Simulation summary

Calculations on Li8SO3 in #221 with PET-MAD-S 1.6 (machine-learned potential) (remark: doubtful: the cell and its end members may not have kept one structure) yield an energy of mixing from Li2O and Li2S in the Fm-3m structure of 125.2 meV/atom.
Calculations on Li4SO in P4/mmm with LDA (remark: doubtful: the cell and its end members may not have kept one structure) yield an energy of mixing from Li2O and Li2S in the Fm-3m structure of 134.3 meV/atom.
Calculations on Li8S3O in #221 with PBEsol (remark: doubtful: the cell and its end members may not have kept one structure) yield an energy of mixing from Li2O and Li2S in the Fm-3m structure of 78.80 meV/atom.